Within r²SCAN, ideal, defect-free bcc Mo (0 K tension perpendicular to (110), fixed in-plane lattice, zero shear, smallest oriented cell, no slip possible) is found to have a mean in-plane stress at the peak normal stress, tension positive of 24.9 GPa.